Calculated properties

[PET-OMat-S (machine-learned potential)] La₂CoAuC (space group P4/mmm, No. 123): elastic tensor component C44 = 18.98 GPa, Poisson's ratio from the Hill-averaged bulk and shear moduli = 0.330, polycrystalline longitudinal sound velocity = 3.979 km s⁻¹, vt (polycrystal) = 2.003 km s⁻¹, Debye temperature from elastic constants = 242.1 K